Simulation summary

When FeHC5O4 [C2/m] is calculated with DFT-r2SCAN, the elastic shear modulus is 28.8 GPa, the E is 75.3 GPa, the lateral contraction ratio ν is 0.31, the D_calc is 2.70 g cm⁻³, the K is 45.2 GPa and the Ranganathan–Ostoja-Starzewski anisotropy index is 4.8.